First-principles data

According to HSE06@PBE, SnAl₂ZnN₄ (No. 6) has a theoretical direct gap Eg,dir of 2.190 eV.